Computed values

* interstitial O near the interface of monoclinic HfO2(001) on amorphous SiO2, 0.1 Å into the amorphous SiO2 from interface 2, bonded to 2 Si at charge 0, bonded to 2 Si at charge -2: HSE06 (remark: one site in one model; a metastable level; the defect moves or rebonds away from this site; its depth differs with its charge; this method missed its lab check; includes rebonding) vertical level above valence band of monoclinic HfO2 (charge -1 to 0) 0.41 eV, relaxation energy after the vertical transition (charge -1 to 0) 1.84 eV, mass-weighted displacement ΔQ between the charge states (0/-1) 7.5 amu^½ Å